DFT results

Task: estimate the DFT-r2SCAN result for NbSiCl8 (C2/m, No. 12).
Answer: ε_elec from r2SCAN 3.25

Q: What does DFT-r2SCAN give for SrAgAs (P63/mmc, No. 194)?
A: The ε_elec from r2SCAN is 13.92.

Q: What does DFT-r2SCAN give for BiHgO2Br (C2/c, No. 15)?
A: The ε_elec from r2SCAN is 5.31.

Task: estimate the DFT-r2SCAN result for PaO2Cl (Cmcm).
Answer: ε_elec from r2SCAN 4.32

Task: estimate the DFT-r2SCAN result for LiAlSiS4 (I-4).
Answer: ε_elec from r2SCAN 4.23

Q: What does DFT-r2SCAN give for Li2CdSiS4 (Pmn21, No. 31)?
A: The ε_elec from r2SCAN is 4.37.

Task: estimate the DFT-r2SCAN result for KBaAs (P63/mmc, No. 194).
Answer: ε_elec from r2SCAN 7.16

Q: What does DFT-r2SCAN give for chalcopyrite beryllium silicon nitride?
A: The ε_elec from r2SCAN is 4.28.